First-principles data

Task: estimate the rev-vdW-DF2 result for HoSI [Pmmn, No. 59].
Answer: maximum local spin moment 3.729 Bohr magnetons

Q: What does rev-vdW-DF2 give for γ-MnS [P63mc] (spins up-up-down-down)?
A: The maximum local spin moment is 4.213 Bohr magnetons and the energy difference ΔE with respect to the FM-initialised solution is -120.2 meV per Mn atom.
When MnS (wurtzite, P63mc) is measured, the ordered moment is 5 μB (for Mn).

Q: What does DFT (PBEsol) give for CrAg2S2F [P-3m1, No. 164] (spin arrangement: tetrahedral)?
A: The maximum local spin moment is 2.776 Bohr magnetons and the ΔE relative to the FM-initialised state is 22.95 meV per Cr atom.

Task: estimate the SCAN result for MnBa2B2O6 [C2/m, No. 12] (FM ordering).
Answer: maximum local spin moment 4.551 Bohr magnetons